Computed values

Task: estimate the DFT (PBE) result for ScLaBiFeO6 (R3) (remark: doubtful).
Answer: directional harmonic mean hole mass ⟨1/m<sub>h</sub>*⟩⁻¹ 5.522 m₀

Task: estimate the WC result for KScCd<sub>2</sub>F<sub>8</sub> (Cm, #8) (on the lattice of KScZn2F8).
Answer: theoretical energy gap 3.82 eV

Task: estimate the DFT (PBE) result for TiNb<sub>3</sub>Rh<sub>6</sub>Al<sub>2</sub> (P-3m1, #164) (remark: doubtful: it includes the strain energy of another functional's geometry).
Answer: formation energy -0.61 eV per atom

Q: What does DFT (PBEsol) give for a sheet of TiBr3 (+1.5% biaxial strain in its plane)?
A: The magnetization M is 0.25 μB per atom.

Q: What does r2SCAN+rVV10 give for ordered Si<sub>0.5</sub>Ge<sub>0.5</sub> (P6<sub>3</sub>/mmc, #194)?
A: The average Fermi velocity is 12.16 10⁵ m/s and the total energy with respect to the Pmm2 structure is 429.1 meV per atom.

Task: estimate the DFT (PBE) result for TiRuO<sub>4</sub> (P2<sub>1</sub>/c, #14) (+3% biaxial strain in the (010) plane, other dimensions held).
Answer: DOS within ~0.4 eV of E<sub>F</sub> 0.666 states/eV per atom, spin polarization ratio near the Fermi energy -19.97 %, largest atomic spin magnetic moment 0.375 μ_B and average of the two in-plane principal stresses (tension taken as positive) 14.45 GPa

Task: estimate the DFT (PBE) result for Ti<sub>5</sub>Nb<sub>2</sub>N<sub>7</sub> (C2/m, #12) (+2.25% biaxial strain in the (010) plane).
Answer: longest N–X distance (X = first-shell neighbor) 2.227 angstrom and strain perpendicular to the (010) plane -1.449 %

Task: estimate the MACE-MPA-0 (machine-learned potential) result for Nb6GaPb (Pm-3).
Answer: V/N 18.4 Å³ per atom

Q: What does DFT (PBE) give for LiCo<sub>6</sub>Ge<sub>6</sub> (P6/mmm, #191)?
A: The formation energy is -0.26 eV per atom.

Task: estimate the DFT (PBEsol) result for ordered MgS<sub>0.75</sub>Te<sub>0.25</sub> (P3m1, #156).
Answer: Debye temperature from elastic constants 276.1 K

Q: What does DFT-LDA give for GaB3N2P2 (P3m1) (remark: doubtful: it includes the strain energy of another functional's geometry)?
A: The formation energy is 0.00 eV per atom.

Task: estimate the rSCAN result for Ta<sub>3</sub>CN<sub>2</sub> (C2/m, #12) (+1% uniaxial strain along [100]).
Answer: DOS within ~0.4 eV of E<sub>F</sub> 0.342 states/eV per atom

Task: estimate the DFT (PBE) result for Li2PdGa (F-43m).
Answer: theoretical energy gap 0.00 eV

Task: estimate the GW (G0W0@PBEsol) result for Ca<sub>2</sub>AlTaO<sub>6</sub> (I4/m, #87) (-3% uniaxial strain along [100]).
Answer: theoretical direct band gap 6.014 eV

Q: What does PET-MAD-S 1.6 (machine-learned potential) give for CdHgZnTe<sub>3</sub> (P3m1, #156) (remark: without LO-TO splitting)?
A: The highest optical phonon frequency at Γ is 181 1/cm.

Task: estimate the DFT (r2SCAN) result for Ta<sub>3</sub>NiSi<sub>4</sub> (Pm, #6) (remark: doubtful: it includes the strain energy of another functional's geometry).
Answer: formation energy -0.33 eV per atom

Q: What does HSE06@PBE give for MgZn<sub>5</sub>Se<sub>6</sub> (P3m1, #156) (+1.6% biaxial strain in the (10-10) plane)?
A: The theoretical energy gap is 2.43 eV.

Q: What does PBE0@PBE give for In<sub>3</sub>GaTe<sub>2</sub>S<sub>2</sub> (P3m1, #156)?
A: The theoretical direct band gap is 1.679 eV.

Q: What does PET-MAD-S 1.6 (machine-learned potential) give for ZnGeSn<sub>2</sub>P<sub>4</sub> (I-4, #82)?
A: The wavenumber of the lowest-lying optical phonon at the Brillouin zone centre (negative if imaginary) is 50.00 1/cm.

Q: What does PBE+D3(BJ) give for NbWMo2Se8 (Pmm2) (-1.6% biaxial strain in the (010) plane)?
A: The a-axis lattice constant is 3.264 angstrom, the b-axis lattice constant is 12.70 angstrom, the lattice parameter c is 5.654 angstrom, the mass density is 7.798 g/cc, the average nearest-neighbour interatomic distance is 2.530 angstrom and the min. Mo–1NN distance is 2.524 angstrom.

Q: What does SevenNet-0 (machine-learned potential) give for InGaO<sub>3</sub> (R-3, #148) (-0.8% uniaxial strain along [0001])?
A: The E<sub>strain</sub> is 0.421 meV per atom and the uniaxial stress (tension positive) is -1.447 GPa.

Q: What does DFT (PBE) give for LaLuF<sub>6</sub> (P2/m, #10) (+1.6% uniaxial strain along [010])?
A: The a-axis lattice constant is 4.482 angstrom, the b-axis lattice constant is 4.115 angstrom, the lattice parameter c is 6.969 angstrom, the mass density is 5.529 g/cc, the average nearest-neighbour interatomic distance is 2.270 angstrom and the min. La–1NN distance is 2.241 angstrom.

Task: estimate the PET-MAD-S 1.6 (machine-learned potential) result for B<sub>2</sub>Al<sub>5</sub>P<sub>2</sub>As<sub>5</sub> (R3m, #160) (remark: without LO-TO splitting).
Answer: highest optical phonon frequency at Γ 623 1/cm

Q: What does PBE+D3(BJ) give for Mo2S3Se (P3m1) (remark: without LO-TO splitting)?
A: The highest optical phonon frequency at Γ is 463 1/cm.

Q: What does r2SCAN+rVV10 give for GePb3C4 (Pmm2)?
A: The DOS within ~0.2 eV of E<sub>F</sub> is 0.312 states/eV per atom.

Q: What does DFT (PBE) give for RuAsBr (P-6m2, #187)?
A: The DOS within ~0.2 eV of E<sub>F</sub> is 1.467 states/eV per atom and the largest atomic spin magnetic moment is 0.000 μ_B.

Task: estimate the PET-OMat-S (machine-learned potential) result for TiMoN<sub>2</sub> (P-6m2, #187).
Answer: v<sub>t</sub> (polycrystal) 5.040 km s⁻¹ and Debye temperature from elastic constants 774.4 K

Q: What does MACE-MPA-0 (machine-learned potential) give for SnOS (P2<sub>1</sub>3, #198)?
A: The formation energy is -0.90 eV per atom.

Task: estimate the DFT (PBEsol) result for layered LiNiO<sub>2</sub> (-1.6% biaxial strain in the (0001) plane).
Answer: magnetization M 0.25 μB per atom

Q: What does DFT (r2SCAN) give for Co2Cu3Al5 (P4/mmm)?
A: The magnetization M is 0.11 μB per atom.

Task: estimate the DFT-LDA result for Hf<sub>2</sub>Sn<sub>2</sub>PtSe<sub>10</sub> (P3m1, #156).
Answer: formation energy -0.74 eV per atom

Task: estimate the PET-OMat-S (machine-learned potential) result for Ag2Al3 (P-3m1) (-3% uniaxial strain along [0001]).
Answer: E<sub>strain</sub> 5.564 meV per atom and uniaxial stress (tension positive) -3.301 GPa